DFT results

Task: estimate the DFT-PBEsol result for monoclinic GaAlAs2 (Cm, No. 8) (remark: doubtful).
Answer: mean high-frequency relative permittivity 11.19 and static refractive index n(0) averaged over directions 3.345